Simulation summary

1. hydroxylated monoclinic ZrO$_{2}$ (001) slab, 7.5 bridging OH per nm², 5.6 OH per nm² replaced by Cl, reaction OH(surface) + HCl(g) → Cl(surface) + H2O(g), 1.07 nm² surface cell: HSE06//r2SCAN+rVV10 (remark: not checked against measurements) mean reaction energy (from zero up to this coverage) 0.08 eV, mean reaction energy (from 3.7 per nm² up to this coverage) 0.31 eV
2. reaction Ir(CH2CHCHCH2)(Cp)* → Ir(CH2CHCCH2)(Cp)* + H* on Ir(111) precovered with 5.6 CO per nm², surface cell area 1.61 nm²: harmonic transition-state theory on RPBE//rev-vdW-DF2 (remark: the barrier may be too low, as DFT didn't follow the whole path; any barrier to entering the layer is left out; the saddle is mainly another motion than the bond's breaking; may be too fast, as any rise to the separated fragments isn't counted) log10 of the reaction probability per collision from the gas (300 °C, if the layer doesn't block it) -15.4
3. a-In-Zn-O (cation ratio In:Zn = 1:3), In atom (bonded to 5 O; to 4 O without the defect; 3.93 Å from the defect) at interstitial H (charge -1; as H on metal; nearest metals Zn at 1.6 Å, Zn at 1.7 Å, Zn at 2.8 Å, Zn at 3.1 Å and Zn at 3.2 Å): DFT (r2SCAN) (remark: not checked against measurements; a learned potential made the glass; usually not the lowest form at this charge; includes a lasting rearrangement of the glass; without the cell's charged background, about 0.2 eV higher per unit of positive charge; with the core hole its sign may differ) initial-state In 1s binding-energy shift (relative to its element's mean in the defect-free film) -0.04 eV, initial-state In 1s binding-energy shift (relative to the same atom without the defect) -0.40 eV
4. bare θ-TaN(0001), ending in Ta, ordered monolayer of the thiol C12H26S (R-SH → RS* + ½ H2, R = dodecyl), 3.84 molecules per nm², 2 per cell: r2SCAN+rVV10 on rev-vdW-DF2 geometries (remark: not checked against measurements; the uncoated surface has a lower, rebuilt form) reaction energy per molecule (from the uncoated surface and the gas, negative if favourable) -4.19 eV